DFT results

SCAN predicts that BaO6SrTi2 in #225 has a volume of 12.3 Å³/atom.